Simulation summary

## V9W in P21/m, (010) surface, 6.3 Å film
r2SCAN meta-GGA results
DOS near E_F (about ±0.2 eV): 1.423 states/eV per atom

## Sc₂NiIn in P4/mmm, (110)-oriented surface, 9.0 Å film
r2SCAN meta-GGA results
DOS near E_F (about ±0.2 eV): 0.573 states/eV per atom

## Au₂PdSn in I4̄m2, (100)-oriented surface, 8.2 Å film
HSE12s results
remark: doubtful
DOS near E_F (about ±0.2 eV): 0.382 states/eV per atom

## ZrNi₂Al₅ in I4/mmm
r2SCAN meta-GGA results
DOS near E_F (about ±0.2 eV): 0.296 states/eV per atom